Calculated properties

monoclinic UCa2Tl3Te6 (C2/m, No. 12)
functional: r2SCAN+rVV10
Vzz at the Ca nucleus: -0.25 ×10²¹ V/m²
(Vxx − Vyy)/Vzz at the Ca site: 0.80
absolute value of the nuclear quadrupole coupling constant of calcium: 0.251 MHz
highest NQR transition frequency for Ca: 0.050 MHz